Compound & Symmetry & Case & Theory & Remark & Result \\
\hline
rhombohedral WMn$_{3}$O$_{6}$ & #148 & - & r2SCAN+U with independent particles and r2SCAN+U's gap, at long wavelengths & - & static birefringence Δn (IPA) 0.016; n(0) (IPA) 2.33 \\
Hf2Co6B & Fm-3m & - & r²SCAN & - & average volume per atom 12 Å^3/atom \\
tetragonal Pd$_{4}$Rh$_{2}$Nd$_{2}$B(100) & #123 & - & r²SCAN & - & surface energy 1.7 J/m2 \\
monoclinic Hg$_{2}$La$_{5}$(201) & #15 & - & r²SCAN & - & surface energy 0.8 J/m2 \\
Cu5O2(AsO4)2 & P-1 & - & r2SCAN+U with the gap of HSE06, with independent particles & - & k$_{film}$(365 nm) 0.07; refractive index n of the film at 365 nm 2.26 \\
monoclinic lithium metaarsenate (LiAsO$_{3}$) & #15 & - & G₀W₀@r2SCAN, with spin-orbit coupling where it matters, averaged at 300 K, over all directions & - & average effective mass of holes in one-shot GW 7.92 m0 \\
monoclinic MnSrGe$_{2}$O$_{6}$ & #15 & temperature: 300 & Boltzmann equation in PET-OMat, on a structure that the potential relaxed and DFT didn't & without scattering by spins & directionally averaged lattice contribution to the thermal conductivity at 300 K (MLFF + BTE) 3.50 W/m-K; lattice contribution to the thermal conductivity at 300 K, maximum over all directions (Boltzmann transport, machine-learnt potential) 4.17 W/m-K; smallest principal value of the MLIP-based BTE lattice thermal conductivity tensor at 300 K 3.08 W/m-K; anisotropy factor κ$_{lat}$(max)/κ$_{lat}$(min) at T = 300 K from the BTE with MLIP force constants 1.35; average isotopically pure lattice thermal conductivity at 300 K (BTE, machine-learning potential) 3.51 W/m-K; MLIP lattice thermal conductivity in the a direction at 300 K from the phonon BTE 3.24 W/m-K \\
monoclinic Bi$_{3}$NdS$_{6}$(001) & #11 & - & r2SCAN+rVV10 & - & surface energy 0.4 J/m2 \\
monoclinic ZnHg$_{2}$Se$_{3}$ & #9 & temperature: 300, mass of: Hg, mass: 65.4 & Boltzmann equation in r2SCAN, with Hg's mass set to 65.4 & - & mean relative phonon linewidth at 300 K (BTE, r2SCAN, one element's mass changed) 8.91 % \\
trigonal Sn$_{2}$InTe$_{3}$ & #164 & - & GGA-PBEsol & - & shear modulus 19 GPa; Young's modulus (Y) 49 GPa \\
orthorhombic Ga$_{2}$Co$_{3}$Mn$_{3}$ & #47 & - & r²SCAN & - & calculated density 7.82 g/cc; ΔE vs. competing phases 41 meV per atom; crystal binding energy relative to isolated atoms 3.90 eV/atom; density of states at the Fermi energy 0.53 per eV per atom \\
tetragonal ordered Mg$_{0.5}$Cd$_{0.5}$Se & #115 & - & DD-r2SCANH with spin-orbit coupling & - & calculated energy gap 3.0 eV \\